Simulation summary

According to r2SCAN+rVV10, Ra incorporated on the Cs sublattice in CsNO<sub>2</sub> (cesium nitrite) [#152] (1 of 9 replaced) has a net spin moment of the cell of 1 μB and a largest spin moment on one atom of 0.124 μB.

According to MACE-MPA-0 (machine-learned potential), the (100) surface of BaAg2Al2 [I4/mmm] (6.7 Å film) has a surface energy of 0.64 J/m².

According to HSE03, LiCu<sub>2</sub>Ag<sub>2</sub>Zn<sub>4</sub> [#71] has a volume of 14.6 Å³ per atom.

At the HSE06 level, a neutral Zn vacancy in Mg4Zn3O7 [R3] (28-atom cell) shows a calculated widest gap near the Fermi level of 3.915 eV, a calculated gap between filled and empty levels of 0.260 eV, a net spin moment of the cell of 2 μB and a largest spin moment on one atom of 0.390 μB.

At the PBEsol level, Hf9TiIn2 [P4/mmm] shows a density of states within about 0.4 eV of the Fermi level of 1.052 states/eV per atom.

At the HSE06 level, Sc<sub>2</sub>NiGa [#123] shows a density of states within about 0.2 eV of the Fermi level of 0.472 states/eV per atom and a mean Fermi velocity of 5.028 10⁵ m/s.

At the r2SCAN level, Ta<sub>6</sub>InSn [#200] shows a density of states within about 0.4 eV of the Fermi level of 1.071 states/eV per atom.

At the HSE06 level, NbMo<sub>3</sub>Co<sub>3</sub> [#187] shows a volume of 13.2 Å³ per atom.

At the PET-OMAD-S (machine-learned potential) level, Si incorporated on the Ge sublattice (9-fold site) in Pd<sub>3</sub>Ni<sub>4</sub>Ge<sub>4</sub> [#44] (1 of 12 replaced) shows a substitution energy of -0.60 eV.

According to r2SCAN, Pt<sub>3</sub>Cu<sub>4</sub> [#12] has a lattice constant a of 11.10 Å, a lattice constant b of 2.731 Å, a lattice constant c of 6.483 Å, a density of 15.04 g/cm³, a mean distance to the nearest neighbour of 2.573 Å and a β of the conventional cell of 109.4 °.

At the rVV10 level, neutral interstitial Ga in ordered In<sub>0.875</sub>Ga<sub>0.125</sub>Se<sub>0.75</sub>S<sub>0.25</sub> [#1] (32-atom cell, μ<sub>i</sub> = μ<sub>i</sub>(pure element)) (remark: doubtful) shows a formation energy of 1.07 eV.

According to GAM, La<sub>4</sub>AgAl [#123] (remark: doubtful: it includes the strain energy of another functional's geometry) has a formation energy of -0.05 eV per atom.